DFT results

Formula	Case	Theory	Remark	Stable charge with the Fermi level at the VBM of Ge [e]	Stable charge with the Fermi level at the CBM of Ge [e]
Ge dangling-bond defect of the Ge_2O≡Ge type near the interface of GeO2 on Ge(001)	at a depth of 0.8 Å in the Ge from interface 1	hybrid DFT (HSE06)	one site in one model; shallow levels aren't counted	0.00	-1